DFT results

compound	case	theory	remark	result
Mg_4 on unpassivated Ge(100) p(2×2) (buckled-dimer reconstruction)	most stable cluster geometry obtained, surface reaction not included	HSE06+D3(BJ)//r2SCAN+rVV10	the same calculation in r2SCAN+rVV10 missed its lab check; an atom lies within the surface; the flat form isn't level	binding energy per atom relative to isolated adatoms (positive = bound) 0.20 eV; average binding energy per atom of the supported cluster, free-atom reference (positive = bound) 1.96 eV; energy to split into supported clusters of 2 and 2 atoms 0.39 eV
(0001) surface of β-Si$_3$N$_4$ covered with NH$_2$ (6.0 nm⁻²) and NH (6.0 nm⁻²)	reaction N-Zr(NEtMe)3* + N2H4 → N-Zr(NEtMe)2(NHNH2)* + HNEtMe (co-reactant's ligand exchange; following N-H* + Zr(NEtMe)4 → N-Zr(NEtMe)3* + HNEtMe; the grafted Zr is bonded to one NH and one NH2 of the surface), simulation cell of area 1.50 nm²	r2SCAN+rVV10	-	final-state Zr–N bond length (new bond) 2.10 Å